DFT results

crystal	space group	system	theory	remark	isotropic ¹⁷O HFCC [MHz]	axial component of the ¹⁷O hyperfine tensor, (A∥ − A$_{iso}$)/2 [MHz]
quartz (SiO$_2$)	P3$_2$21	C-Cu pair (C$_{\mathrm{Si}}$–Cu$_{\mathrm{i}}$), charge +2, spin 1/2, about C1 symmetry, nucleus: O with 2 Si at 1.65 to 1.68 Å and 1 Cu at 2.14 Å, 2.14 Å from the atom with the most spin	r²SCAN on HSE06 geometries	in a test radical the isotropic part was over 25% off the all-electron value	-47.5	-14.9